ordered In0.5Ga0.5N in #26, ε_[010] = +1.5%, uniaxial by GFN1-xTB (tight binding) -> volume 15.0 Å³ per atom
Mg3ZnO4 in Pmm2 by PBEsol -> lattice constant a 3.492 Å, lattice constant b 4.231 Å, lattice constant c 6.025 Å, density 3.774 g/cm³, mean distance to the nearest neighbour 2.007 Å, shortest distance from O to its first shell of neighbours 2.000 Å
ordered Mg0.5Zn0.5O in #156, (0001) plane strained biaxially by +1% by PBE+D3 -> volume 12.2 Å³ per atom
MoWS2Te2 in #156 by PBE+D3(BJ) -> lattice constant a 3.318 Å, lattice constant c 12.79 Å, density 8.157 g/cm³, mean distance to the nearest neighbour 2.519 Å